| Crystal | Symmetry | Case | Theory | γ_surf [J m⁻²] |
|---|---|---|---|---|
| ZrMnAl | Imma | (001) surface | DFT-r2SCAN | 2.0 |